BiSr$_{2}$KTe$_{4}$ (P4/mmm) | r²SCAN | density: 5.30 g/cm³ | energy above competing phases: 149 meV/atom | cohesive energy: 3.22 eV/atom | states at Fermi level: 0.21 per eV per atom